LDA on r2SCAN+rVV10 geometries predicts that a t-Hf₀.₅Zr₀.₅O₂ (001) slab in vacuum (P42/nmc, 8 cation layers) (orientation referred to a 3.6 Å × 3.6 Å × 5.2 Å cell, cation planes alternately Hf and Zr, 2 surface O per 26 Å² on each face replaced with 2 F apiece) (remark: not checked against measurements; the film left that phase as it relaxed, and what it became depends on the search) has a surface excess energy per unit area, averaged over the top and bottom surfaces and referenced to the crystal and free HF and H₂O at 0 K of -1.436 J m-2, an excess energy over the bulk monoclinic (P21/c) polymorph and free HF and H₂O molecules at 0 K of -202.6 meV per cation, an E_sub per substitution of 2 F for one O on the pristine slab, using HF and producing H₂O (negative when energetically favoured) of -2.516 eV and an absolute vacuum-level difference between the two surfaces of 0.00 eV.

one-shot HSE06 on r2SCAN+rVV10 orbitals and geometries gives a Pca2_1 HfO₂ (011) slab in vacuum (8 cation layers) (polar axis: c, surface substitution: one O by 2 F, substitutions per face: 3, cell area: 37 Å²) (remark: not checked against measurements; includes the effect of the field from its faces' net charge) a surface excess energy per unit area, averaged over the top and bottom surfaces and referenced to the crystal and free HF and H₂O at 0 K of -0.648 J m-2 and an excess energy over the bulk monoclinic (P21/c) polymorph and free HF and H₂O molecules at 0 K of -115.8 meV per cation.

r2SCAN on r2SCAN+rVV10 geometries gives a Pca2_1 ZrO₂ (001) slab in vacuum (6 cation layers) (polar axis c, with 1 × (O²⁻ added on the positive face and O²⁻ taken off on the negative face) per 27 Å² cell, faces named by its polarization as cut) (remark: not checked against measurements; the film left that phase as it relaxed, and what it became depends on the search) a slab energy in excess of the bulk crystal divided by the total area of both surfaces of 1.619 J m-2, an excess energy over the monoclinic bulk crystal (space group P21/c) of 499.6 meV per cation and an E_vac at the face with positive polarisation charge referenced to E_vac at the face with negative polarisation charge of -0.27 eV.